Computed values

compound  system  method  remark  core-level W 4f7/2 binding energy (from the Fermi level, calibrated to one measured line) [eV]  core-level W 4f7/2 binding-energy shift (relative to the substrate's own line) [eV]
0.5 ML O(3-fold hollow)/W(110)-(2×1)  surface W atom (bonded to O and 10 W, and to 2 O of the adsorbate; 1.1 Å below the adsorbate-free surface's top heavy atom) beside reacted RuO4 (split into O2Ru (on W) and 2 × O (on W)), adsorbate coverage of 0.88 per nm²  PBEsol ΔSCF on r2SCAN+rVV10 geometries  its lab check passed, but had no case like this; other products may be lower  31.90  0.50